DFT results

Sr2Ca2Pt2Pd (R3m) by HISS+SOC => density of states within about 0.4 eV of the Fermi level 0.270 states/eV per atom, energy of mixing from Ca4Pt2Pd and Sr4Pt2Pd in the R-3m structure 23.71 meV/atom
Hf4 O1 (Pm$\bar{3}$m), Ti substitutional on Hf (14-fold site), substitution level 1/32 by DFT (PBEsol) => density of states within about 0.4 eV of the Fermi level 0.752 states/eV per atom
Sc3RuCo2Ga3 (P31m), neutral Ru-on-Ga antisite, 27-atom cell by DFT (r2SCAN) => density of states within about 0.4 eV of the Fermi level 0.717 states/eV per atom, spin polarisation near the Fermi level -16.62 %, net spin moment of the cell 4.782 μB, largest spin moment on one atom 1.329 μB
HfZrC (P3m1), O substituting for C, 1 in 9 by OFR2 => density of states within about 0.4 eV of the Fermi level 0.767 states/eV per atom
Br3 Cl3 K1 V2 (Cm) by MS-PBEl => density of states within about 0.4 eV of the Fermi level 0.340 states/eV per atom, spin polarisation near the Fermi level 100 %, largest spin moment on one atom 2.324 μB
ordered SrPd$_2$P$_{0.5}$Sb$_{1.5}$ (P$\bar{4}$m2) by hybrid DFT (HSE06) => density of states within about 0.4 eV of the Fermi level 0.397 states/eV per atom
Ti3Pt2Si3 (Cmcm), Ta substituting for Ti (15-fold site), 1 in 18 by DFT (r2SCAN) => density of states within about 0.4 eV of the Fermi level 0.533 states/eV per atom
Cu1 Ga1 Mg3 Y3 Zn1 (P3), neutral Ga self-interstitial, 27-atom supercell by DFT (PBEsol) => density of states within about 0.4 eV of the Fermi level 0.615 states/eV per atom
dizirconium silicide (Zr$_2$Si) (I4/mcm), Mo substitutional on Si, substitution level 1/8 by DFT (r2SCAN) => density of states within about 0.4 eV of the Fermi level 0.703 states/eV per atom
Fe2 Si3 Zr3 (Cmcm), Ge substitutional on Si (next to 2 Fe and 7 Zr), substitution level 1/18 by vdW-DF2 => density of states within about 0.4 eV of the Fermi level 0.848 states/eV per atom
D019 MoIr$_3$, Co substitutional on Mo, doped with 25% cobalt by DFT (PBEsol) => density of states within about 0.4 eV of the Fermi level 0.773 states/eV per atom, spin polarisation near the Fermi level -2.87 %, net spin moment of the cell 3.411 μB, largest spin moment on one atom 1.969 μB
TiPtCu4 (F-43m) by rev-vdW-DF2 => density of states within about 0.4 eV of the Fermi level 0.494 states/eV per atom
rock-salt tantalum carbide (Fm$\bar{3}$m), Rh substitutional on Ta, substitution level 1/16 by hybrid DFT (HSE06) => density of states within about 0.4 eV of the Fermi level 0.273 states/eV per atom
Ni4 Si4 V3 (Immm), Ga substitutional on Si (8-fold site), substitution level 1/12 by hybrid DFT (HSE06) => density of states within about 0.4 eV of the Fermi level 0.296 states/eV per atom, spin polarisation near the Fermi level 5.39 %, net spin moment of the cell 15.83 μB, largest spin moment on one atom 2.062 μB
Ta4CoAl (P4/mcc), neutral O interstitial, 24-atom cell by hybrid DFT (HSE06) => density of states within about 0.4 eV of the Fermi level 0.549 states/eV per atom
Mo1 P3 Ta1 W1 (R3), neutral W-site vacancy, 24-atom supercell by DFT (LDA) => density of states within about 0.4 eV of the Fermi level 0.367 states/eV per atom
Mo5 Nb1 W2 (I4/mmm), neutral W-on-Nb antisite, 32-atom supercell by hybrid DFT (HSE06) => density of states within about 0.4 eV of the Fermi level 0.385 states/eV per atom
MgPtAl5 (P4/mmm), neutral Al vacancy (12-fold site), 28-atom cell by hybrid DFT (HSE06) => density of states within about 0.4 eV of the Fermi level 0.309 states/eV per atom
Mg1 Rh4 Sc1 (F$\bar{4}$3m), Li substitutional on Mg, substitution level 1/4 by r2SCAN+rVV10 => density of states within about 0.4 eV of the Fermi level 0.824 states/eV per atom
Pt3 Si4 Zr2 (P2$_1$/c) by hybrid DFT (HSE06) => density of states within about 0.4 eV of the Fermi level 0.270 states/eV per atom
Ir3 Pt1 (P4/mmm), Ni substitutional on Pt, substitution level 1/8 by BEEF-vdW => density of states within about 0.4 eV of the Fermi level 1.186 states/eV per atom
Ni5 S2 Si1 (I4/mmm) by rev-vdW-DF2 => density of states within about 0.4 eV of the Fermi level 0.587 states/eV per atom
TaNb2WS8 (Pmm2) by r2SCAN+SOC => density of states within about 0.4 eV of the Fermi level 0.496 states/eV per atom
Re1 Se8 Ta3 (Imm2) by rev-vdW-DF2 => density of states within about 0.4 eV of the Fermi level 0.384 states/eV per atom
Mg4 Pd1 Pt2 Zn1 (C2/m) by hybrid DFT (HSE06) => density of states within about 0.4 eV of the Fermi level 0.294 states/eV per atom
ordered Ta$_{0.125}$Nb$_{0.875}$P (Cmm2), neutral Ta-on-Nb antisite (site 3 of 4), 32-atom supercell by r2SCAN+SOC => density of states within about 0.4 eV of the Fermi level 0.217 states/eV per atom
φ-AgIn$_2$ (I4/mcm), Ni substitutional on In, substitution level 1/16 by HSEsol => density of states within about 0.4 eV of the Fermi level 0.338 states/eV per atom
NbVW2 (F-43m) by BLYP => density of states within about 0.4 eV of the Fermi level 0.831 states/eV per atom
S6 Sn2 Ti1 (P$\bar{3}$1m), Sb substitutional on Sn, doped with 25% antimony by r2SCAN+rVV10 => density of states within about 0.4 eV of the Fermi level 0.185 states/eV per atom
PdNiZn5 (P4/mmm) by DFT (LDA) => density of states within about 0.4 eV of the Fermi level 0.354 states/eV per atom
N6 Ti1 V1 W4 (Pm), O substitutional on N (site 4 of 6), substitution level 1/12 by hybrid DFT (HSE06) => density of states within about 0.4 eV of the Fermi level 0.387 states/eV per atom
molybdenum diarsenide (MoAs$_2$) (C2/m), Si substitutional on Mo, substitution level 1/12 by MS0 => density of states within about 0.4 eV of the Fermi level 0.398 states/eV per atom